perovskite-type SrZrO3, orthorhombic Pnma film, (001) epitaxy, isotropic in-plane strain +1% by r2SCAN+rVV10 (remark: not checked against measurements) → fraction of O character at the top of the valence band 0.95, Zr contribution to the conduction band minimum 0.86, Sr contribution to the conduction band minimum 0.08, O contribution to the conduction band minimum 0.06
perovskite-type BaTiO3, (001)-oriented film, in-plane lattice constants fixed to those of SrRuO3, space group P4mm by r2SCAN+rVV10 (remark: not checked against measurements) → fraction of O character at the top of the valence band 0.99, Ti contribution to the conduction band minimum 0.97
Ruddlesden–Popper (RP) compound Ba2TiO4, (001) film at +2% biaxial strain, space group Cmcm by r2SCAN+rVV10 (remark: not checked against measurements) → fraction of O character at the top of the valence band 0.92, fraction of Ba character at the top of the valence band 0.05, Ti contribution to the conduction band minimum 0.88, O contribution to the conduction band minimum 0.10
perovskite-type SrTiO3 in which zirconium replaces 1 of the titanium atoms in 4 formula units, (110) film coherently strained to SrRuO3, space group P1 by r2SCAN+rVV10 (remark: not checked against measurements; for one orientation of the dopants) → fraction of O character at the top of the valence band 0.97, Ti contribution to the conduction band minimum 0.91, O contribution to the conduction band minimum 0.07
C-substituted anatase TiO2 (1 C on Ti sites per 8 formula units), unstressed P1 phase by r2SCAN+rVV10 (remark: not checked against measurements) → fraction of O character at the top of the valence band 0.95, fraction of Ti character at the top of the valence band 0.05, Ti contribution to the conduction band minimum 0.97
anatase TiO2 with 1 Er for Ti and 1 Ta for Ti in 8 formula units, lowest arrangement found, stress-free, space group P1 by r2SCAN+rVV10 (remark: not checked against measurements; 4f levels left out) → fraction of O character at the top of the valence band 0.97, Ti contribution to the conduction band minimum 0.92, Ta contribution to the conduction band minimum 0.05
perovskite-type CaSnO3, orthorhombic Pnma, zero stress by r2SCAN+rVV10 (remark: not checked against measurements) → fraction of O character at the top of the valence band 0.93, O contribution to the conduction band minimum 0.52, Sn contribution to the conduction band minimum 0.39, Ca contribution to the conduction band minimum 0.09
perovskite-type CaTiO3 in which hafnium replaces 5 of the titanium atoms in 8 formula units, single SQS, zero stress, space group P1 by r2SCAN+rVV10 (remark: not checked against measurements) → fraction of O character at the top of the valence band 0.94, fraction of Hf character at the top of the valence band 0.05, Ti contribution to the conduction band minimum 0.84, O contribution to the conduction band minimum 0.08, Hf contribution to the conduction band minimum 0.06
(Na, F) co-substituted perovskite SrTiO3 (1 Na on Sr sites and 1 F on O sites per 4 formula units), lowest-energy configuration found, relaxed to zero stress, space group Cm by r2SCAN+rVV10 (remark: not checked against measurements) → fraction of O character at the top of the valence band 0.98, Ti contribution to the conduction band minimum 0.95
perovskite BaTiO3 with 1 Si for Ti in 8 formula units, stress-free, space group Cm by r2SCAN+rVV10 (remark: not checked against measurements; functionals give different space groups) → fraction of O character at the top of the valence band 0.99, Ti contribution to the conduction band minimum 0.95
rock-salt MgO with 1 Be for Mg in 16 formula units, (111) film at 0% biaxial strain, space group R3m by r2SCAN+rVV10 (remark: not checked against measurements) → fraction of O character at the top of the valence band 0.98, O contribution to the conduction band minimum 0.50, Mg contribution to the conduction band minimum 0.43, Be contribution to the conduction band minimum 0.07
anatase TiO2 with 1 N for O and 1 F for O in 8 formula units, lowest arrangement found, stress-free, space group Cmm2 by r2SCAN+rVV10 (remark: not checked against measurements) → fraction of O character at the top of the valence band 0.50, fraction of N character at the top of the valence band 0.40, fraction of Ti character at the top of the valence band 0.10, Ti contribution to the conduction band minimum 0.98
perovskite SrTiO3 with 1 Ba for Sr in 4 formula units, (001) film clamped to the lattice of LaNiO3, space group Cmm2 by r2SCAN+rVV10 (remark: not checked against measurements; for one orientation of the dopants) → fraction of O character at the top of the valence band 0.98, Ti contribution to the conduction band minimum 0.95
rock-salt MgO with 4 Be for Mg in 16 formula units, one quasi-random cell, (111) film clamped to the lattice of TiN, space group P1 by r2SCAN+rVV10 (remark: not checked against measurements; for one orientation of the dopants) → fraction of O character at the top of the valence band 0.97, O contribution to the conduction band minimum 0.51, Mg contribution to the conduction band minimum 0.35, Be contribution to the conduction band minimum 0.14
Al-substituted anatase TiO2 with 2 Al on the Ti sublattice and 1 vacancy on the O sublattice per 16 f.u., single SQS, zero stress, space group P1 by r2SCAN+rVV10 (remark: not checked against measurements) → fraction of O character at the top of the valence band 0.96, Ti contribution to the conduction band minimum 0.95, O contribution to the conduction band minimum 0.05
rocksalt ZnO, stress-free, space group Fm-3m by r2SCAN+rVV10 (remark: not checked against measurements) → fraction of O character at the top of the valence band 0.68, fraction of Zn character at the top of the valence band 0.32, Zn contribution to the conduction band minimum 0.63, O contribution to the conduction band minimum 0.37